DFT results

hydroxylated α-Al2O3(0001) (15.3 bridging OH/nm²), surface O atom (bonded to 2 Al, and to Al of the adsorbate; level with the adsorbate-free surface's top heavy atom) beside the adsorbed product of the step O-AlCl2* + H2O → O-AlCl(OH)* + HCl (earlier: AlCl3 monomer binds at O-H and loses Cl as HCl), coverage = 0.73/nm2 by HSE06 ΔSCF on r2SCAN+rVV10 geometries (remark: its lab check passed, but had no case like this; the product may have lower forms) → core-level O 1s binding energy (from the vacuum level of the adsorbate-free surface, calibrated to one measured line) 533.96 eV, core-level O 1s binding-energy shift (relative to the substrate's own line) -0.20 eV